DFT results

## rhombohedral CdZnGe₂O₆ [#146], at the lattice parameters of CdZnSn₂O₆
DFT (PBE) results
calculated energy gap: 0.87 eV

## rhombohedral B₂NP [#160], uniaxial [0001] strain of +0.8%
LAK results
calculated energy gap: 0.65 eV